Simulation summary

crystal & symmetry & case & functional & remark & result \\
\hline
Be–Ge pair (neutral atoms, isolated) & - & lowest electronic state found, relative to the separated-atom limit & scalar-relativistic CCSD(T) & not checked against measurements & interaction energy at a separation of 0.1 Å 8994.6 eV; interaction energy at a separation of 0.125 Å 6249.5 eV; interaction energy at a separation of 0.15 Å 4529.0 eV; interaction energy at a separation of 0.2 Å 2573.1 eV; interaction energy at a separation of 0.25 Å 1587.2 eV; interaction energy at a separation of 0.3 Å 1050.6 eV \\
MFM capacitor at V = 0 (film: Pca21 Hf$_{0.5}$Zr$_{0.5}$O$_2$ (001), both electrodes: W (110)) & - & abrupt single-domain model, ordered alloy of 8 cation layers, bcc W coherently strained to the film, cubic fluorite as the polarization reference, full Al substitution of the terminal cations and 1/2 O vacancies per terminal cation at the top interface, polarized downward & r²SCAN+rVV10 & the same calculation in HSE06 missed its lab check & φ$_{Bn}$ at the interface where P points from the electrode into the film 2.42 eV; electron barrier height for polarization directed toward the interface 2.00 eV; hole injection barrier at the electrode from which the polarization points away 2.22 eV; p-type SBH (polarization into the interface) 2.64 eV \\
(CH3)3CNH adsorbed on N/Ti-terminated TiN(100) & - & - & rev-vdW-DF2 & - & net Bader charge of the adsorbate -0.53 e; work function shift on adsorption at 1 adsorbate per 1.07 nm² -0.06 eV; highest harmonic wavenumber of the adsorbate 3374 1/cm \\
rutile TiO2 with 2 Y for Ti and 1 O vacancy in 8 formula units & - & lowest arrangement found, (110) film clamped to the lattice of MoO2, space group P1, the ideal rutile cell's axes a ≤ b & PBEsol on r²SCAN+rVV10 geometries & this method missed its lab check; the rutile cell is partly reconstructed; functionals give different space groups; for one orientation of the dopants & ε$_∞$ along a 4.90; clamped-ion permittivity along the b axis 5.03; high-frequency dielectric constant along c 5.59 \\
amorphous mixed oxide of indium, gallium and zinc in the atomic proportions 1:3:2 & - & Ga atom (bonded to 4 O; 3.69 Å from the defect) at an O vacancy (charge 0; the missing O was bonded to 2 In and 1 Ga; nearest metals In at 1.6 Å, Ga at 1.9 Å, In at 2.0 Å, Ga at 3.2 Å and Ga at 3.2 Å) & DFT (r2SCAN) & not checked against measurements; a learned potential made the glass; with the core hole its sign may differ & initial-state gallium 1s core-electron binding energy minus its mean value in the film without defects 0.03 eV; initial-state gallium 1s core-electron binding energy minus that of the same atom without the defect 0.11 eV \\
wurtzite AlN with 8.33% Li and 16.7% Hf on the cation sublattice & - & unstressed, disorder represented by a single Al$_{36}$Hf$_8$Li$_4$N$_{48}$ quasirandom cell & hybrid DFT (HSE06) & this method missed its lab check & calculated bandgap energy (counting any defect levels) 2.8 eV \\
the gas-phase reaction NbCl4(NMe2) → NbCl4 + NMe2 & - & - & a collision-limit estimate on r²SCAN-D4//PBE0-D3(BJ) & not checked against measurements & upper bound on log10(k∞/s⁻¹) at 200 °C -6.9; upper bound on log10(k∞/s⁻¹) at 300 °C -2.4; upper bound on log10(k∞/s⁻¹) at 400 °C 0.8 \\
gas-phase conversion of Rh(acac) into RhH(acac)(NH$_2$) by oxidative addition of NH$_3$ & - & acac: acetylacetonate & ωB97X-D3(BJ) & a ground state's spin is unsure & entropy of activation at 298 K and 1 bar relative to the separated reactants on the triplet path -139.1 J/(mol K); vibrational zero-point energy of the triplet transition state relative to that of the isolated reactants -6.2 kJ mol⁻¹ \\
N/Ge(100), coverage 1.6 N nm⁻², adsorbed on the clean p(2×2) buckled-dimer reconstruction & - & reaction NH3(g) → N(surface) + 3/2 H2(g), surface area of 1.28 nm² per cell & RPBE//r²SCAN+rVV10 & r2SCAN+rVV10 missed its lab check on metals; a rebuilt layer, which a real surface needn't reach & avg. reaction energy, zero to current coverage 1.39 eV \\
Lu-doped wurtzite AlN with Lu on 8.33% of cation sites & - & (0001)-oriented film at -1% epitaxial strain, biaxial, one Al$_{44}$Lu$_4$N$_{48}$ special quasirandom structure, uniform switching through the hexagonal layered (h-BN-type) phase & DFT (r2SCAN) & not checked against measurements & switching barrier E$_b$ 485.0 meV per formula unit; energy of the switched state relative to the initial state, with the dopant sites unchanged 0.3 meV per formula unit; ½ΔP on switching, c-axis component 133.0 μC/cm² \\
L12 YPd3 & Pm-3m & - & r²SCAN + Boltzmann transport with electron-phonon scattering & this method missed its lab check & ρ$_{ph}$(295 K) 6.75 micro-ohm cm; phonon-limited electron mean free path at 295 K, calculated as ρλ divided by the phonon-limited resistivity 24.6 nm \\
amorphous SiO$_2$ surface bearing 4.1 OH groups per nm² & - & reaction O-[C4H12NSi]* + Ru(acac)3 → O-Ru(acac)2* + [C4H12NSi]acac (Ru(acac)3 = tris(acetylacetonato)ruthenium) at a full inhibitor layer of bis(dimethylamino)dimethylsilane (bound by SiMe2(NMe2)2 + H* → SiC4H12N* + C2H7N; 2.1 per nm²), A = 1.45 nm² per cell & optB88-vdW//r²SCAN+rVV10 & not checked against measurements; a higher saddle may lie on the way; crowded by its periodic images; one patch of a glass that a learned potential made; the slab has a lower form & E$_{TS}$ − E$_{IS}$, with the adsorbed state as initial state (IS) 3.69 eV \\
chlorine-assisted activation H$_2$* + Cl* → HCl* + H* on Mo(110) precovered with 8.9 Cl per nm² & - & in-plane cell area 1.12 nm² & harmonic transition-state theory on RPBE//rev-vdW-DF2 & the layer rearranges into a higher form than its reference, and a lower one may exist; the barrier may be too high, as the path starts above the reactants' lowest state & common logarithm of the rate constant of the back reaction in s⁻¹ per site, at 300 °C and unit coverages 1.9 \\
[Cu(C$_2$H$_7$NO)$_2$(H$_2$O)$_2$]²⁺ in aqueous solution & - & octahedral, doublet, ligand bound by 2 alcohol OH and 2 amine N, protonated at coordinated alcohol O ×2; ligand, in any protonation state: ethanolamine & ωB97M-V/SMD//B3LYP-D4 with 12 explicit outer waters & - & sum of IAO charges on the outer-shell water molecules 0.38 e \\
hexagonal vanadium nitride & P-6m2, no. 187 & H interstitial migration, fastest diffusion direction [001], 1 bar H$_2$, dilute limit assumed, tunneling and compound formation neglected & r²SCAN+rVV10 + harmonic transition-state theory on rescaled r²SCAN geometries and vibrations & not checked against measurements & log10 P (permeability in atoms/m/s, T = 100 °C) -5.3; log10 P (permeability in atoms/m/s, T = 400 °C) 5.9; log10 P (permeability in atoms/m/s, T = 800 °C) 11.1 \\
gas-phase reaction of Pt(CH$_3$)$_2$(CO) with SiH$_4$ giving the oxidative-addition product PtH(SiH$_3$)(CH$_3$)$_2$(CO) & - & - & CCSD(T)//ωB97X-D3(BJ) & the same calculation in ωB97M-V missed its lab check on transition metals' reaction enthalpies; the bond is only partly broken in the product & enthalpy change of the reaction at 298 K -83.8 kJ mol⁻¹ \\